1. hR24-tungsten triboride: HSE calculated VBM–CBM gap 0.00 eV
2. Ta2NbRu (110) (Fm-3m, cubic), 9.0 Å slab: r²SCAN calculated VBM–CBM gap 0.00 eV
3. Ti3Pd4 (101) (I4/mmm, tetragonal), 9.6 Å slab: HSE calculated VBM–CBM gap 0.00 eV
4. tin arsenide (SnAs) (R3m, rhombohedral), nanosheet, layer number N = 1: HSE06+D3(BJ) calculated VBM–CBM gap 1.87 eV
5. Ca3Cu4Ga4 (100) (I-43m, cubic), 11.2 Å slab: r2SCAN+D4 calculated VBM–CBM gap 0.00 eV
6. ordered Ag2GeS2Te0.5Se0.5 (Cm, monoclinic): HSE calculated VBM–CBM gap 1.51 eV
7. Sc3BiTe2 (001) (Immm, orthorhombic), 6.2 Å slab: HSE12s calculated VBM–CBM gap 0.00 eV
8. ScFeC2 (P4/nmm, tetragonal): HSE calculated VBM–CBM gap 0.00 eV
9. CsHg2TlTe3Se (P1): CAM-B3LYP calculated VBM–CBM gap 4.29 eV
10. NiCu2Al (100) (I-4m2, tetragonal), 3.6 Å slab: r²SCAN calculated VBM–CBM gap 0.00 eV
11. La2RuRhGe4 (Pm, monoclinic): SCAN+rVV10 calculated VBM–CBM gap 0.00 eV
12. Ru3Ga2Al (100) (Cmmm, orthorhombic), 4.2 Å slab: HSE calculated VBM–CBM gap 0.00 eV